DFT results

Task: estimate the r²SCAN+rVV10 result for a surface Zr atom (bonded to 6 O; 1.4 Å below the adsorbate-free surface's top heavy atom) beside intact adsorbed SiMe3(NMe2) on hydroxylated m-ZrO2(-111) slab with 4.5 bridge-bonded OH per nm² of surface (adsorption density 0.75 nm⁻²) (remark: a bond of the surface opens).
Answer: smallest bond length d(Zr–O) 1.98 Å and d_max(Zr–O) 2.22 Å